DFT results

crystal & space group & functional & remark & mixing enthalpy with respect to Fm$\bar{3}$m SnSe and Fm$\bar{3}$m SrSe [meV/atom] \\
\hline
SrSnSe$_2$ & P4/mmm, no. 123 & DFT-PBEsol & doubtful: the cell and its end members may not have kept one structure & 21.44 \\